Measurements on unstrained MgGeO3 (ilmenite, R-3) find a density of 4.97 g/cm³. Within DFT-r2SCAN, post-perovskite magnesium metagermanate (-1% biaxial strain in the (001) plane) is found to have a unit-cell edge length a of 2.782 Å, a lattice parameter b of 9.242 Å, a lattice parameter c of 6.961 Å, a density ρ of 5.378 g cm⁻³, an average distance from each atom to its closest neighbor of 1.924 Å and a min. Ge–1NN distance of 1.899 Å.

Nb3Al2Mo4 in P-3m1 was studied in DFT-PBEsol, where its compression modulus equals 195 GPa.

PoSe3 in Im-3m (+2.25% biaxial strain in the (001) plane) was studied in DFT-r2SCAN, where its V/N equals 26.8 A^3/atom.

BaSrCdLaTe4 in Imma (Imma order with 100% unlike pairs) was studied in DFT-HSE06, where its density of electronic states g(E) within roughly 0.4 eV on either side of the Fermi level equals 0.478 states/eV per atom.

Within DFT-PBEsol, intermetallic RuPtCoAl3 in P4mm (+3% biaxial strain in the (001) plane) is found to have a V/N of 13.4 A^3/atom.

NiAgCu2 in P2/m was studied in MACE-MPA-0 (machine-learned potential), where its V/N equals 13.3 A^3/atom.

Within PBEsol+SOC, Rh2CoPb in I4/mmm is found to have a density of electronic states g(E) within roughly 0.2 eV on either side of the Fermi level of 1.120 states/eV per atom, a largest atomic spin magnetic moment of 1.717 Bohr magnetons and a largest magnitude of the atomic orbital moment μ_L of 0.147 Bohr magnetons.

Within DFT-PBEsol, MgLa2NiIn in P4/mmm is found to have a V/N of 27.1 A^3/atom.